{"formula": "amorphous O₆₀Al₄₀", "case": "cerium incorporated on the aluminum site, mean over sites", "xc": "r²SCAN", "remark": "the same calculation in HSE06 failed its lab check; a learned potential made the glass", "(0/+1) CTL above the VBM [eV]": 2.02, "(-1/0) CTL above the VBM [eV]": 4.56}